Computed values

formula, symmetry, case, theory, result
Cd2ZnTe3, P3m1, -, B3LYP, computed smallest valence-to-conduction band gap at the same k-point 1.728 eV
W4SeS3Te4, Pm, -, rVV10, "hole eff. mass (directional harmonic avg.) 0.713 m₀; Hill shear modulus 30.54 GPa; VRH Young's modulus 75.46 GPa; maximum zone-centre phonon frequency ω_max of the modelled cell 372.4 cm⁻¹; E_mix (ref. WSTe and WSeTe, both R3m) -0.798 meV per atom; Poisson's ratio (Voigt–Reuss–Hill average) 0.235"
Fr2AgGaF6, Fm-3m, "(111) biaxial strain, ε = +0.75%", HSE, lattice parameter along the a axis 9.027 Å; ρ 6.662 g/cm³; nearest-neighbor distance averaged over all atoms 2.241 Å; shortest F–X distance (X in the first shell) 1.920 Å; longest F–X distance (X = first-shell neighbor) 1.920 Å; lattice strain Δd/d_0 of the (111) planes -0.648 %
Ti4CoPd, Cmmm, -, HSE, computed band gap 0.00 eV